Mo2TiCrN4 (Imma) | SevenNet-l3i5 (machine-learned potential) (remark: without LO-TO splitting) | top zone-centre optical mode: 482 cm-1
Fe2Co2Pd3 (R3m) | MACE-MPA-0 (machine-learned potential) (remark: without LO-TO splitting) | top zone-centre optical mode: 248 cm-1
WZrSiGe3 (C2) | PET-OMat-S (machine-learned potential) (remark: without LO-TO splitting) | top zone-centre optical mode: 302 cm-1
BaLaNiPO6 (Cm) | CHGNet 0.3.0 (machine-learned potential) (remark: without LO-TO splitting) | top zone-centre optical mode: 737 cm-1
vacancy-ordered double perovskite cesium hexabromostannate | r2SCAN meta-GGA (remark: without LO-TO splitting) | top zone-centre optical mode: 207 cm-1 [expt.: highest zone-centre phonon = 222 cm⁻¹ (298 K, nu3 (t1u) mode)]
W2CoNi4Cu (P4/mmm) | SevenNet-0 (machine-learned potential) (remark: without LO-TO splitting) | top zone-centre optical mode: 234 cm-1
V2MoZrN4 (P-6m2) | DFT (PBEsol) (remark: without LO-TO splitting) | top zone-centre optical mode: 608 cm-1
RhCoInAl (F-43m) | r2SCAN meta-GGA (remark: doubtful: the cells may be in different spin or electronic states, so their differences needn't come from the stated change; without LO-TO splitting) | top zone-centre optical mode: 266 cm-1
KBaMo6Se6 (P-6) | DFT (PBEsol) (remark: without LO-TO splitting) | top zone-centre optical mode: 290 cm-1
Co3Zn (Imm2) | MACE-MPA-0 (machine-learned potential) (remark: without LO-TO splitting) | top zone-centre optical mode: 274 cm-1
LiSc2CSn (P4/mmm) | PET-OMAD-S (machine-learned potential) (remark: without LO-TO splitting) | top zone-centre optical mode: 555 cm-1
MnCoTiSi2 (I-4m2) | DFT-LDA (remark: without LO-TO splitting) | top zone-centre optical mode: 539 cm-1
SrMg2P2 (I4/mmm) | DFT (PBEsol) (remark: without LO-TO splitting) | top zone-centre optical mode: 350 cm-1
La2Mo2Al2C (C2/m) | MACE-MPA-0 (machine-learned potential) (remark: without LO-TO splitting) | top zone-centre optical mode: 574 cm-1
SrPdSb2O6 (R3) | vdW-DF2 (remark: without LO-TO splitting) | top zone-centre optical mode: 587 cm-1
Ti5Ir6Al (Immm) | MACE-MPA-0 (machine-learned potential) (remark: without LO-TO splitting) | top zone-centre optical mode: 328 cm-1
CdIrF6 (R-3) | SevenNet-0 (machine-learned potential) (remark: without LO-TO splitting) | top zone-centre optical mode: 567 cm-1
Ca2Co3NiSi4 (C222) | PET-OMat-S (machine-learned potential) (remark: without LO-TO splitting) | top zone-centre optical mode: 376 cm-1
Ti2NbSb (Ama2) | PET-OMat-S (machine-learned potential) (remark: without LO-TO splitting) | top zone-centre optical mode: 284 cm-1
MgGa2HfN4 (P2/m) | PET-MAD-S 1.6 (machine-learned potential) (remark: without LO-TO splitting) | top zone-centre optical mode: 710 cm-1
Al4Bi3Sb (I4mm) | r2SCAN meta-GGA (remark: doubtful: it relaxed to a cell whose proportions differ from the given one's by over 8%; without LO-TO splitting) | top zone-centre optical mode: 328 cm-1
Ti3Co2PdSi3 (Cm) | PET-OMat-S (machine-learned potential) (remark: without LO-TO splitting) | top zone-centre optical mode: 399 cm-1
ordered AlP0.5As0.5 (Pmn21), -2.4% strain applied along the [010] axis | DFT (PBEsol) (remark: without LO-TO splitting) | top zone-centre optical mode: 447 cm-1
Mn5PtPdNi3 (Amm2) | PET-OMat-S (machine-learned potential) (remark: without LO-TO splitting) | top zone-centre optical mode: 257 cm-1
TiNbCo5Al (Pmm2) | PET-OMat-S (machine-learned potential) (remark: without LO-TO splitting) | top zone-centre optical mode: 348 cm-1
Hg2SnS2Te (P3m1) | PET-MAD-S 1.6 (machine-learned potential) (remark: without LO-TO splitting) | top zone-centre optical mode: 198 cm-1
InGaNSb (P3m1) | SevenNet-l3i5 (machine-learned potential) (remark: without LO-TO splitting) | top zone-centre optical mode: 398 cm-1
Sc5IrGa2 (I4/mmm) | MACE-MPA-0 (machine-learned potential) (remark: without LO-TO splitting) | top zone-centre optical mode: 232 cm-1
ordered Mg0.5Zn0.5S (P-4m2), ε_biax = +1.5% in the (001) plane | vdW-DF3-opt2 (remark: without LO-TO splitting) | top zone-centre optical mode: 349 cm-1
LiNCO (R3m) | DFT (PBEsol) (remark: without LO-TO splitting) | top zone-centre optical mode: 2288 cm-1
Hf6CoS2 (P-62m) | DFT (PBEsol) (remark: without LO-TO splitting) | top zone-centre optical mode: 262 cm-1
Rh2AgCu3 (P4/mmm) | PET-OMat-S (machine-learned potential) (remark: without LO-TO splitting) | top zone-centre optical mode: 244 cm-1